First-principles data

PBEsol gives CaNbVO6 in Cm a formation energy of -2.8 eV per atom.
PBEsol predicts that Zr3PbO8 in C222 has a formation energy of -2.8 eV per atom.
r2SCAN predicts that InGa5P3As3 in P3m1 has a formation energy of -0.4 eV per atom.
PET-OMat-S (machine-learned potential) gives ZrPt2Ag in I4/mmm a formation energy of -0.8 eV per atom.
r2SCAN-L gives W2B3 in Imm2 a formation energy of -0.3 eV per atom.
LDA gives Zr4CN3 in Amm2 a formation energy of -1.4 eV per atom.
r2SCAN predicts that La6Zn4AlGa in I4/mmm has a formation energy of -0.4 eV per atom.
PBEsol predicts that ScTiCo4 in F-43m has a formation energy of -0.3 eV per atom.
mBEEF gives RbCu3SSe in P3m1 a formation energy of -0.6 eV per atom.
BLYP gives GaAl2B2N5 in R3m (remark: doubtful: it includes the strain energy of another functional's geometry) a formation energy of -0.8 eV per atom.
MS-B86bl predicts that CuInTe2 in Pmn2_1 (remark: doubtful: it includes the strain energy of another functional's geometry) has a formation energy of -0.2 eV per atom. In experiments on CuInTe2 (I-42d), the formation enthalpy is -107.1 kJ/mol.
r2SCAN predicts that RbIO3 in Pmn2_1 has a formation energy of -1.1 eV per atom.